Within r2SCAN+rVV10, amorphous silicon zirconium oxynitride (Si$_{0.75}$Zr$_{0.25}$O$_{1.333}$N$_{0.444}$) (remark: a learned potential made the glass) is found to have a density of 3.180 g cm⁻³, a Young's modulus (Y) of 101 GPa, a mean cationic coordination number ⟨CN⟩ of 4.38, a mean bond length of 1.797 Å and a formation energy relative to the pure elements of -2.56 eV per atom.
amorphous Sb26Si18Te42Se14 was studied in r2SCAN with HSE06's shift (remark: a learned potential made the glass), where its n at 1550 nm equals 3.518.
a-Zn$_{0.8}$Ga$_{0.2}$O$_{1.1}$ was studied in r2SCAN with HSE06's shift (remark: a learned potential made the glass), where its n at 633 nm equals 2.019.
Within r2SCAN+rVV10, amorphous Si52K30B18 oxide (remark: a learned potential made the glass) is found to have a density of 2.246 g cm⁻³, a Young's modulus (Y) of 31.8 GPa, a mean cationic coordination number ⟨CN⟩ of 4.68, a mean bond length of 2.145 Å and a formation energy relative to the pure elements of -2.75 eV per atom.
Within DFT (r2SCAN), amorphous Fe$_{0.64}$B$_{0.24}$Sc$_{0.12}$ alloy (remark: a learned potential made the glass) is found to have a density of 6.335 g cm⁻³, an average CN of 11.8, a mean bond length of 2.513 Å and a formation energy relative to the pure elements of -0.0430 eV per atom.
Within r2SCAN+rVV10, amorphous Si90Mg10 oxynitride with 35% N (remark: a learned potential made the glass) is found to have a density of 2.581 g cm⁻³, a Young's modulus (Y) of 121 GPa, a mean cationic coordination number ⟨CN⟩ of 4.04, a mean bond length of 1.719 Å and a formation energy relative to the pure elements of -2.19 eV per atom.
Within r2SCAN with HSE06's shift, amorphous Pb50Ti50 oxide (remark: a learned potential made the glass) is found to have a theoretical Tauc gap of 3.50 eV and a n at 633 nm of 2.357.
amorphous silicon boron oxynitride (Si$_{0.95}$B$_{0.05}$O$_{0.608}$N$_{0.912}$) was studied in r2SCAN+rVV10 (remark: a learned potential made the glass), where its density equals 2.817 g cm⁻³, its Young's modulus (Y) equals 182 GPa, its mean cationic coordination number ⟨CN⟩ equals 3.96, its mean bond length equals 1.696 Å and its formation energy relative to the pure elements equals -1.71 eV per atom.
Within r2SCAN with HSE06's shift, a-Ti$_{0.75}$Bi$_{0.25}$O$_{1.88}$ (remark: a learned potential made the glass) is found to have a theoretical Tauc gap of 3.67 eV and a n at 633 nm of 2.447.
Within DFT (r2SCAN), a-Se$_{0.55}$Ge$_{0.25}$Sb$_{0.2}$ (remark: a learned potential made the glass) is found to have a dielectric constant κ (static) of 20.5.
a-La$_{0.61}$Si$_{0.39}$O$_{1.7}$ was studied in a learned potential, where its density equals 5.027 g cm⁻³, its number density of atoms equals 66.45 atoms/nm³ and its mean cationic coordination number equals 6.031.
Within r2SCAN with HSE06's shift, amorphous silicon-carbon-nitrogen-hydrogen (17 at.% Si, 15 at.% C, 18 at.% N and 50 at.% H, ρ = 2.217 g/cm³) (remark: a learned potential made the glass; this method failed a lab check: refractive index) is found to have a n at 633 nm of 1.945.
a-B$_{0.39}$Zn$_{0.3}$Si$_{0.26}$P$_{0.05}$O$_{1.53}$ was studied in r2SCAN+rVV10 (remark: a learned potential made the glass), where its density equals 2.978 g cm⁻³, its Young's modulus (Y) equals 61.2 GPa, its mean cationic coordination number ⟨CN⟩ equals 3.74, its mean bond length equals 1.666 Å and its formation energy relative to the pure elements equals -2.42 eV per atom.
amorphous In54Ge26W20 oxide was studied in DFT (r2SCAN) (remark: a learned potential made the glass), where its dielectric constant κ (static) equals 13.0.
Within DFT (r2SCAN), a-Si$_{0.435}$Al$_{0.405}$Sr$_{0.16}$O$_{1.64}$ (remark: a learned potential made the glass) is found to have an energy of formation (E$_{form}$) of -3.086 eV per atom.
amorphous Si86Al14 oxynitride with 40% N was studied in DFT (r2SCAN) (remark: a learned potential made the glass), where its dielectric constant κ (static) equals 6.25.
Within r2SCAN with HSE06's shift, a-Se$_{0.37}$Ge$_{0.36}$Te$_{0.27}$ (remark: a learned potential made the glass; this method failed a lab check: Tauc gap, between like materials) is found to have a theoretical Tauc gap of 0.907 eV.
amorphous Si67K17Y16 oxide was studied in DFT (r2SCAN) (remark: a learned potential made the glass), where its dielectric constant κ (static) equals 6.69.
amorphous Ta50Ti38Zr12 oxide was studied in DFT (r2SCAN) (remark: a learned potential made the glass), where its dielectric constant κ (static) equals 21.6.
Within DFT (r2SCAN), amorphous silicon aluminum oxynitride (Si$_{0.69}$Al$_{0.31}$O$_{0.738}$N$_{0.738}$) (remark: a learned potential made the glass) is found to have a dielectric constant κ (static) of 7.71.
amorphous silicon aluminum strontium oxynitride (Si$_{0.495}$Al$_{0.405}$Sr$_{0.1}$O$_{1.033}$N$_{0.443}$) was studied in hybrid DFT (HSE06) (remark: a learned potential made the glass), where its theoretical electronic gap counting tail states equals 4.34 eV.
Within r2SCAN+rVV10, a-Se$_{0.66}$Te$_{0.29}$Ge$_{0.05}$ (remark: a learned potential made the glass) is found to have a density of 4.767 g cm⁻³, a Young's modulus (Y) of 14.1 GPa, an average CN of 2.19, a mean bond length of 2.505 Å and a formation energy relative to the pure elements of 0.0535 eV per atom.
amorphous Si nitride was studied in r2SCAN+rVV10 (remark: a learned potential made the glass), where its density equals 3.105 g cm⁻³, its Young's modulus (Y) equals 275 GPa, its mean cationic coordination number ⟨CN⟩ equals 4.03, its mean bond length equals 1.742 Å and its formation energy relative to the pure elements equals -1.08 eV per atom.
a-Ge$_{0.37}$Sb$_{0.32}$Te$_{0.26}$Se$_{0.05}$ was studied in r2SCAN with HSE06's shift (remark: a learned potential made the glass; this method failed a lab check: Tauc gap, between like materials), where its theoretical Tauc gap equals 0.288 eV.